CuPd<sub>2</sub>Sn<sub>4</sub> [R-3m] (+1.8% shear strain between [0001] and [1-100]) was studied in r²SCAN+SOC, where its density of states within about 0.2 eV of the Fermi level equals 0.350 states/eV per atom.

Al<sub>2</sub>AsGa<sub>3</sub>Sb<sub>4</sub> [Imm2] (-0.75% uniaxial strain along [010]) was studied in PBEsol, where its energy relative to the unstrained cell equals 0.411 meV/atom and its uniaxial stress, positive in tension equals -0.640 GPa.